Computed values

Calculations on the gas-phase dissociation V(iPr)Cl3 → VCl3 + iPr with B2GP-PLYP-D3(BJ)//ωB97X-D3(BJ) (remark: not checked against measurements; spin-contaminated) yield a bond dissociation energy at 0 K of 1.54 eV.
Calculations on the symmetric cleavage of gas-phase Mn2(CO)10 to give Mn(CO)5 + Mn(CO)5 with r2SCAN-D4//ωB97X-D3(BJ) (remark: not checked against measurements) yield a bond dissociation energy at 0 K of 1.65 eV.